DFT results

| Formula | Symmetry | System | Method | Remark | Result |
|---|---|---|---|---|---|
| SnCr4S8 | F-43m | parallel (FM) spin order | GGA-PBEsol | - | magnetic moment 0.89 Bohr magnetons per atom |
| ZnAs2Te | R3m | +1% biaxial strain in the (0001) plane | DFT-LDA | doubtful | electron band mass 0.20 m_e |
| MgCd5Se4Te2 | P3m1 | uniaxial strain ∥ [11-20]: +0.8% | r2SCAN meta-GGA | - | atomic volume 30.6 A^3/atom |
| HfBaAs2O8 | P-3m1 | using the BaHfP2O8 cell parameters | HSE06 hybrid DFT | - | electron band mass 0.50 m_e |
| WCoY2O6 | R-3 | alternating spin-up and spin-down (10-11) planes | HSE06 hybrid DFT | doubtful: the cells may differ in a second way, such as a distortion that only some of them made, so their differences needn't come from the stated change | computed Eg 0.62 eV |
| Cd2Mg6S5Te3 | P3m1 | -0.5% biaxial strain in the (0001) plane | HSE06 hybrid DFT | - | computed minimum direct band gap 1.346 eV; directional harmonic mean hole mass ⟨1/mh*⟩⁻¹ 0.376 m_e; E_strain 0.418 meV per atom; average in-plane stress (σxx + σyy)/2 (tensile > 0) -0.439 GPa |
| TiTa3C2Ge2 | P3m1 | - | rMS-RPBEl | - | atomic volume 13.9 A^3/atom |
| C7H6N2 | P21 | - | rVV10 | - | electron band mass 2.84 m_e |